Computed values

[HSE06 on r2SCAN geometries] amorphous form of InGaZnO4, Zn atom (with a share of the trapped electrons; neighbours O at 1.85, 1.88 and 1.95 Å; nearest metal In at 2.89 Å; 3.29 Å from the defect) at an O vacancy (charge 0; the missing O was bonded to 2 Ga and 1 Zn; nearest metals In at 2.1 Å, Zn at 2.1 Å, Ga at 2.2 Å, Ga at 2.9 Å and In at 3.2 Å) (remark: such values missed their lab check; a learned potential made the glass): quadrupole coupling C_Q of ⁶⁷Zn = 51.1 MHz, field-gradient asymmetry η = 0.55